DFT results

* LiBeP in P4/nmm, temperature: 600, doping: 20: r²SCAN electron conductivity effective mass m*_c (n = 10²⁰ cm⁻³, T = 600 K) 0.38 m_0, complexity factor (n-type, 10²⁰ carriers/cm³, 600 K) 2.6, (S²σ)_max for electron doping along the highest-PF axis (CRTA, τ = 10 fs, T = 600 K) 24.1 μW/(cm K²), transport effective mass of holes for p = 10²⁰ cm⁻³ at 600 K 0.44 m_0, p-type N_v*K* at 600 K and a carrier density of 10²⁰ cm⁻³ 3.1, (S²σ)_max for hole doping along the highest-PF axis (CRTA, τ = 10 fs, T = 600 K) 28.5 μW/(cm K²)
* NiV5Ge2 in I4/mcm, #140: PBEsol magnetic moment per atom 0.00 Bohr magnetons per atom
* AlLi2B4 in R-3m, #166: r2SCAN+rVV10 formation energy -0.18 eV atom⁻¹
* K2CdCl2F2 in I4/mmm: an optimally tuned hybrid (PBE-based, with a spin-orbit correction) calculated lowest direct band gap minus fundamental band gap from the optimally tuned hybrid 0.15 eV
* PbZnBO3I in P3, #143: r²SCAN magnetic moment per atom 0.00 Bohr magnetons per atom
* FeTa2H2 in I4/mmm, #139, double counting: fixed, kelvin: 600: PBEsol+DMFT at 600 K with a fixed double counting magnetic-ion character at the poorer band edge in DMFT, set to 0 if gapless or if a wide band determines the gap 0.0 %
* perovskite holmium scandate: r2SCAN, harmonic edge wavenumber ratio ν_high/ν_low for the first gap in the r2SCAN lattice vibration spectrum (1 in the absence of a gap) 1.02, max. phonon freq. (r2SCAN) 705 cm-1, lowest Γ-point optical phonon frequency (r2SCAN, negative if imaginary) 78 cm-1, oxygen phonon band centre ω_av from r2SCAN 414 cm-1, one-dimensional root-mean-square displacement of oxygen at 298 K from r2SCAN 0.083 Å, one-dimensional root-mean-square displacement of oxygen at 0 K from r2SCAN 0.0561 Å
* SnAg2Y2 in P4/mbm, #127: a learned potential, quasi-harmonic to first order, on a structure that the potential relaxed and DFT didn't MLIP-predicted CLTE at room temperature, averaged over the three axes 14.6 ppm/K, MLIP-predicted mode-averaged Gruneisen parameter at room temperature 1.96, (∂P/∂T)_V at room temperature from a machine-learned interatomic potential 3.41 MPa/K, a-axis CTE at room temperature (MLIP) 18.0 ppm/K, linear thermal expansivity parallel to b at room temperature (machine-learned force field) 18.0 ppm/K, α_c (300 K, MLIP) 8.0 ppm/K
* ZnC2H6 in Pnnm, #58: HSE06 calculated band gap 5.66 eV
* SrIr2As2 in I4/mmm: r²SCAN magnetic moment per atom 0.00 Bohr magnetons per atom
* SnHfO3 in R-3, #148: HSE06 calculated minimum vertical gap between the valence and conduction bands 4.51 eV, calculated band gap including spin-orbit coupling 3.57 eV, volumetric mass density 5.96 g cm⁻³, decomposition energy ΔE_d (compound minus competing phases) 102 meV per atom
* SnHPO3 in R3, wavelength: 1064: crystal optics for second-harmonic generation (r2SCAN+rVV10's bands, shifted to HSE06's gap) double refraction for 1064 nm light 0.072, shortest phase-matching SHG output wavelength 353 nm
* Ba8Ti3SiS16 in Cm: r²SCAN calculated band gap 2.75 eV
* TlAuS in Pmma: r2SCAN+rVV10 magnetic moment per atom 0.00 Bohr magnetons per atom
* Zn3SbBr3 in R3m, #160: HSE06 calculated minimum vertical gap between the valence and conduction bands 2.10 eV
* Li2Cu in I4/mmm: r²SCAN cell volume per atom 14.5 A^3/atom